Simulation summary

melt-quenched amorphous Si25.6Ba12.1Mg5.6O32.3N24.4 by r²SCAN+rVV10 (remark: a learned potential made the glass) -> glass-limit thermal conductivity at 300 K from Cahill's formula 0.92 W m-1 K-1, Cahill minimum lattice thermal conductivity κ_min at high temperature 1.0 W m-1 K-1, P-wave velocity V_P 5.41 km/s, transverse acoustic velocity 2.88 km/s
melt-quenched amorphous In30.1W6.2O63.7 by r²SCAN+rVV10 (remark: a learned potential made the glass) -> glass-limit thermal conductivity at 300 K from Cahill's formula 0.81 W m-1 K-1, Cahill minimum lattice thermal conductivity κ_min at high temperature 0.88 W m-1 K-1, P-wave velocity V_P 4.47 km/s, transverse acoustic velocity 2.22 km/s
melt-quenched amorphous antimony-tellurium-selenium (27 at.% Sb, 35 at.% Te and 38 at.% Se) by r²SCAN+rVV10 (remark: a learned potential made the glass; its conductivities tend to be high) -> glass-limit thermal conductivity at 300 K from Cahill's formula 0.25 W m-1 K-1, Cahill minimum lattice thermal conductivity κ_min at high temperature 0.25 W m-1 K-1, P-wave velocity V_P 2.26 km/s, transverse acoustic velocity 1.21 km/s
melt-quenched amorphous boron-carbon-nitrogen (62 at.% B, 9 at.% C and 29 at.% N, ρ = 3.236 g/cm³) by r²SCAN+rVV10 (remark: a learned potential made the glass; the glass is under strong stress) -> glass-limit thermal conductivity at 300 K from Cahill's formula 1.9 W m-1 K-1, Cahill minimum lattice thermal conductivity κ_min at high temperature 5.6 W m-1 K-1, P-wave velocity V_P 15.2 km/s, transverse acoustic velocity 9.26 km/s
melt-quenched amorphous Hf31.8Si4.8O43.7N19.7 by r²SCAN+rVV10 (remark: a learned potential made the glass) -> glass-limit thermal conductivity at 300 K from Cahill's formula 0.96 W m-1 K-1, Cahill minimum lattice thermal conductivity κ_min at high temperature 1.1 W m-1 K-1, P-wave velocity V_P 4.99 km/s, transverse acoustic velocity 2.63 km/s
melt-quenched amorphous Sn19.8Ga8.4In5.1Zn3.3O63.3 by r²SCAN+rVV10 (remark: a learned potential made the glass) -> glass-limit thermal conductivity at 300 K from Cahill's formula 0.99 W m-1 K-1, Cahill minimum lattice thermal conductivity κ_min at high temperature 1.1 W m-1 K-1, P-wave velocity V_P 5.40 km/s, transverse acoustic velocity 2.75 km/s
melt-quenched amorphous Ta16Ge14.7O69.3 by r²SCAN+rVV10 (remark: a learned potential made the glass) -> glass-limit thermal conductivity at 300 K from Cahill's formula 0.74 W m-1 K-1, Cahill minimum lattice thermal conductivity κ_min at high temperature 0.79 W m-1 K-1, P-wave velocity V_P 3.93 km/s, transverse acoustic velocity 2.26 km/s
melt-quenched amorphous germanium-selenium-sulfur (39 at.% Ge, 53 at.% Se and 8 at.% S) by r²SCAN+rVV10 (remark: a learned potential made the glass; its conductivities tend to be high) -> glass-limit thermal conductivity at 300 K from Cahill's formula 0.32 W m-1 K-1, Cahill minimum lattice thermal conductivity κ_min at high temperature 0.32 W m-1 K-1, P-wave velocity V_P 2.53 km/s, transverse acoustic velocity 1.42 km/s
amorphous Ge20Sb12Se68 by r²SCAN+rVV10 (remark: a learned potential made the glass; its conductivities tend to be high) -> glass-limit thermal conductivity at 300 K from Cahill's formula 0.25 W m-1 K-1, Cahill minimum lattice thermal conductivity κ_min at high temperature 0.25 W m-1 K-1, P-wave velocity V_P 2.16 km/s, transverse acoustic velocity 1.17 km/s
melt-quenched amorphous Hf23.8Al8.3Mg4O64 by r²SCAN+rVV10 (remark: a learned potential made the glass) -> glass-limit thermal conductivity at 300 K from Cahill's formula 1.0 W m-1 K-1, Cahill minimum lattice thermal conductivity κ_min at high temperature 1.2 W m-1 K-1, P-wave velocity V_P 5.24 km/s, transverse acoustic velocity 2.74 km/s
melt-quenched amorphous germanium-antimony-selenium-sulfur (24 at.% Ge, 19 at.% Sb, 44 at.% Se and 13 at.% S) by r²SCAN+rVV10 (remark: a learned potential made the glass; its conductivities tend to be high) -> glass-limit thermal conductivity at 300 K from Cahill's formula 0.30 W m-1 K-1, Cahill minimum lattice thermal conductivity κ_min at high temperature 0.31 W m-1 K-1, P-wave velocity V_P 2.46 km/s, transverse acoustic velocity 1.36 km/s
melt-quenched amorphous arsenic-tellurium-selenium (26 at.% As, 50 at.% Te and 24 at.% Se) by r²SCAN+rVV10 (remark: a learned potential made the glass; its conductivities tend to be high) -> glass-limit thermal conductivity at 300 K from Cahill's formula 0.24 W m-1 K-1, Cahill minimum lattice thermal conductivity κ_min at high temperature 0.24 W m-1 K-1, P-wave velocity V_P 2.15 km/s, transverse acoustic velocity 1.16 km/s
amorphous 70.5SiO2–10.4CaO–13.2Na2O–5.9MgO (mol%) by r²SCAN+rVV10 (remark: a learned potential made the glass) -> glass-limit thermal conductivity at 300 K from Cahill's formula 0.96 W m-1 K-1, Cahill minimum lattice thermal conductivity κ_min at high temperature 1.1 W m-1 K-1, P-wave velocity V_P 5.27 km/s, transverse acoustic velocity 3.02 km/s
melt-quenched amorphous Al24.8La15.2O60 by r²SCAN+rVV10 (remark: a learned potential made the glass) -> glass-limit thermal conductivity at 300 K from Cahill's formula 0.97 W m-1 K-1, Cahill minimum lattice thermal conductivity κ_min at high temperature 1.1 W m-1 K-1, P-wave velocity V_P 5.49 km/s, transverse acoustic velocity 2.91 km/s
melt-quenched amorphous Sn16.2In8.5Ge7.7Al2.8O64.8 by r²SCAN+rVV10 (remark: a learned potential made the glass) -> glass-limit thermal conductivity at 300 K from Cahill's formula 0.95 W m-1 K-1, Cahill minimum lattice thermal conductivity κ_min at high temperature 1.1 W m-1 K-1, P-wave velocity V_P 5.14 km/s, transverse acoustic velocity 2.67 km/s
melt-quenched amorphous Ge18.7Ta12.5O68.8 by r²SCAN+rVV10 (remark: a learned potential made the glass) -> glass-limit thermal conductivity at 300 K from Cahill's formula 0.75 W m-1 K-1, Cahill minimum lattice thermal conductivity κ_min at high temperature 0.80 W m-1 K-1, P-wave velocity V_P 3.99 km/s, transverse acoustic velocity 2.29 km/s
melt-quenched amorphous Si23.8P5.4Mg4.8O66 by r²SCAN+rVV10 (remark: a learned potential made the glass) -> glass-limit thermal conductivity at 300 K from Cahill's formula 1.0 W m-1 K-1, Cahill minimum lattice thermal conductivity κ_min at high temperature 1.2 W m-1 K-1, P-wave velocity V_P 5.79 km/s, transverse acoustic velocity 3.41 km/s
melt-quenched amorphous La35.6Al4.4O60 by r²SCAN+rVV10 (remark: a learned potential made the glass) -> glass-limit thermal conductivity at 300 K from Cahill's formula 0.72 W m-1 K-1, Cahill minimum lattice thermal conductivity κ_min at high temperature 0.78 W m-1 K-1, P-wave velocity V_P 4.56 km/s, transverse acoustic velocity 2.27 km/s
melt-quenched amorphous Zn16.4Sn12.1Zr8.6In2O60.9 by r²SCAN+rVV10 (remark: a learned potential made the glass) -> glass-limit thermal conductivity at 300 K from Cahill's formula 1.0 W m-1 K-1, Cahill minimum lattice thermal conductivity κ_min at high temperature 1.1 W m-1 K-1, P-wave velocity V_P 5.46 km/s, transverse acoustic velocity 2.76 km/s
melt-quenched amorphous Hf17Ti16.3O66.7 by r²SCAN+rVV10 (remark: a learned potential made the glass) -> glass-limit thermal conductivity at 300 K from Cahill's formula 0.98 W m-1 K-1, Cahill minimum lattice thermal conductivity κ_min at high temperature 1.1 W m-1 K-1, P-wave velocity V_P 5.02 km/s, transverse acoustic velocity 2.60 km/s
melt-quenched amorphous Al31.6Si11.1O32.7N24.6 by r²SCAN+rVV10 (remark: a learned potential made the glass) -> glass-limit thermal conductivity at 300 K from Cahill's formula 1.5 W m-1 K-1, Cahill minimum lattice thermal conductivity κ_min at high temperature 2.0 W m-1 K-1, P-wave velocity V_P 8.68 km/s, transverse acoustic velocity 4.82 km/s
amorphous Si63Ge25Zr12 oxide by r²SCAN+rVV10 (remark: a learned potential made the glass; the cells have voids) -> glass-limit thermal conductivity at 300 K from Cahill's formula 0.90 W m-1 K-1, Cahill minimum lattice thermal conductivity κ_min at high temperature 1.0 W m-1 K-1, P-wave velocity V_P 5.07 km/s, transverse acoustic velocity 2.95 km/s
melt-quenched amorphous Al26Ti11.7O62.3 by r²SCAN+rVV10 (remark: a learned potential made the glass) -> glass-limit thermal conductivity at 300 K from Cahill's formula 1.4 W m-1 K-1, Cahill minimum lattice thermal conductivity κ_min at high temperature 1.8 W m-1 K-1, P-wave velocity V_P 7.52 km/s, transverse acoustic velocity 4.02 km/s
amorphous As29Sb10In9Se52 by r²SCAN+rVV10 (remark: a learned potential made the glass; its conductivities tend to be high) -> glass-limit thermal conductivity at 300 K from Cahill's formula 0.29 W m-1 K-1, Cahill minimum lattice thermal conductivity κ_min at high temperature 0.29 W m-1 K-1, P-wave velocity V_P 2.36 km/s, transverse acoustic velocity 1.27 km/s